First-principles data

[HSE06 hybrid DFT] an O vacancy in amorphous InGaZnO4, mean over 5 sites with 1 In + 3 Zn around the O site (remark: a learned potential made the glass; not checked against measurements; the RPA puts such levels lower in energy; some of its traps are shallow in r2SCAN, and may ionise in a larger cell): Ec − ε(+2/0) = -0.14 eV, depth of the ε(+2/0) transition level below the CBM, after any downhill hop at each charge = -0.20 eV, trap depth of ε(+2/0) below the CBM, no hop between the two charge states = -0.07 eV